Calculated properties

r²SCAN+U+rVV10 gives Cu$_2$Mg$_{13}$O$_{16}$ (001) in C2/m, #12 a surface energy of 0.41 J/m2.